Calculated properties

When Sn3SiS8 [No. 5] is calculated with revPBE, the energy of mixing from SnS2 and SiS2 in the I-42d structure is -4.430 meV/atom.